Cu8In4Al4Te15S in P1, #1 | DFT (r2SCAN) | formation energy from the elements: -0.41 eV/atom
SrZn15V16O48 in P1, #1 | r²SCAN+U | formation energy from the elements: -2.19 eV/atom
TiW2Re in F-43m, #216 | DFT (r2SCAN) | formation energy from the elements: -0.24 eV/atom
TaCuSi in Pnma | DFT (r2SCAN) | formation energy from the elements: -0.42 eV/atom
SrCaLaNbO6 in Pc, #7 | DFT (r2SCAN) | formation energy from the elements: -3.37 eV/atom
LaSbO4 in P2_1/c, #14 | r²SCAN+rVV10 | formation energy from the elements: -2.65 eV/atom
Cr3B2 in P4/mbm, #127, no spin | DFT (r2SCAN) | formation energy from the elements: -0.30 eV/atom
NiAsO3 in P-31m, #162 | r²SCAN+U+rVV10 | formation energy from the elements: -1.28 eV/atom
Ni15RhSi8O32 in P-1, #2 | hybrid DFT (HSE06) | formation energy from the elements: -2.04 eV/atom
NiNb2O6 in Pbcn, #60 | r²SCAN+U | formation energy from the elements: -2.65 eV/atom
La4ZrN4 in P-3m1, #164 | DFT (r2SCAN) | formation energy from the elements: -1.42 eV/atom
CrZrSbO6 in P4_2nm, #102 | r²SCAN+U | formation energy from the elements: -2.57 eV/atom
Cu16Zn8SnGe7S32 in P-42m, #111 | r²SCANh | formation energy from the elements: -0.60 eV/atom
Mg2VO3 in C2/m | hybrid DFT (HSE06) | formation energy from the elements: -2.70 eV/atom
Pr2WN4 in Fddd, #70 | DFT (r2SCAN) | formation energy from the elements: -1.32 eV/atom
Sc4FeAl3 in P4/mmm, #123 | DFT (r2SCAN) | formation energy from the elements: -0.36 eV/atom
ScHf15Ti16Al16 in P-3m1, #164 | DFT (r2SCAN) | formation energy from the elements: -0.34 eV/atom
Ag2CdSiSe2S2 in C2, #5 | hybrid DFT (HSE06) | formation energy from the elements: -0.52 eV/atom
Ti20Ga15Ge25F in C2, #5, no spin | DFT (r2SCAN) | formation energy from the elements: -0.45 eV/atom
rock-salt YS in Fm-3m, #225 | DFT (r2SCAN) | formation energy from the elements: -2.26 eV/atom
Gd3Mg3In2Pb in P-62m | r²SCAN+rVV10 | formation energy from the elements: -0.47 eV/atom
Cu2InAlS4 in I-4, #82 | HSE06+D3 | formation energy from the elements: -0.79 eV/atom
AgIn3P2Te2 in P-4m2, #115 | r²SCAN+rVV10 | formation energy from the elements: -0.31 eV/atom
V4SiC3 in P63/mmc | DFT (r2SCAN) | formation energy from the elements: -0.56 eV/atom
Ru2Si in Pnma | DFT (r2SCAN) | formation energy from the elements: -0.40 eV/atom
MgGa2SnAs4 in I-42m, #121 | DFT (r2SCAN) | formation energy from the elements: -0.41 eV/atom
Pt3Bi4Te2 in P3, #143 | r²SCAN+rVV10 | formation energy from the elements: -0.34 eV/atom
Ca3La2Ag3IrF18 in Pm, #6 | PBE0 | formation energy from the elements: -3.09 eV/atom
Hf2PbC in P63/mmc | r²SCAN+rVV10 | formation energy from the elements: -0.76 eV/atom
CoTi4S8 in C2/m | DFT (r2SCAN) | formation energy from the elements: -1.44 eV/atom
NbSeS in P-3m1, #164 | r²SCAN+rVV10 | formation energy from the elements: -1.12 eV/atom
CaMgAl in Imma, #74 | DFT (r2SCAN) | formation energy from the elements: -0.21 eV/atom